[r²SCAN+rVV10] Ni/Mo(110) (single adatom, 1.5% biaxial compression): nearest-neighbor Mo distance at the saddle point of the minimum-barrier hop = 2.33 angstrom, adatom height at the transition state of the easiest hop, relative to the clean surface's outermost atom = 1.84 angstrom, net Bader charge at the saddle point of the lowest-energy hopping path = -0.34 e, adatom local spin magnetic moment, magnitude, by Hirshfeld analysis at the saddle of the minimum-barrier hop = 0.00 μ_B